DFT results

BaAg2In2 (C2/c) | r²SCAN | width of the energy range where the principal components of Re ε differ in sign 0.00 eV | interband ε2 averaged over 800–2500 nm 39
Ba2CmSbO6 (R-3) | r²SCAN | ΔEf -2.83 eV per atom